Computed values

Task: estimate the r2SCAN result for an O atom (bonded to 1 In and 2 Ga; 2.77 Å from the defect) at an O vacancy holding one H (charge -1; as H on metal; the missing O was bonded to 1 In, 1 Ga and 2 Zn; nearest metals Zn at 1.8 Å, In at 2.0 Å, Ga at 2.2 Å, Zn at 2.3 Å and In at 3.4 Å) in amorphous InGaZnO4 (cooled at 270 K/ps) (remark: not checked against measurements; a learned potential made the glass; it may ionize in a larger cell; metals trap two of the electrons, and in HSE06 such forms are almost never as stable as charge +1; includes a lasting rearrangement of the glass; without the cell's charged background, about 0.2 eV higher per unit of positive charge; with the core hole its sign may differ).
Answer: O 1s BE shift (initial state only) vs. mean O BE of the defect-free film -0.24 eV and initial-state O 1s core-level binding energy shift relative to the same atom in the defect-free structure -0.65 eV

Q: What does r²SCAN-D4//PBE0-D3(BJ) give for the gas-phase reaction PMe2(tBu) → PMe2 + tBu?
A: The bond dissociation enthalpy, ΔH_298 is 239.1 kJ/mol.

Task: estimate the r2SCAN result for one extra Zn atom in carbon-doped silicon oxide (SiCOH) with a 1:3 methyl-to-Si ratio (q = +2, midgap Fermi level, mean over the most stable site in each supercell) (remark: not checked against measurements; the glass is a bond-switching model).
Answer: solution energy with respect to elemental bulk Zn 3.50 eV and solution energy relative to a free zinc atom 2.02 eV

Task: estimate the r2SCAN result for a Na interstitial adjacent to a substitutional Pt atom in Si (M$_{tot}$ = 0 μ_B at q = +1, M$_{tot}$ = 1 μ_B at q = 0) (remark: the spin is unsure; such values missed their lab check).
Answer: PL band width W(0 K) for electron capture by the +1 state 0.10 eV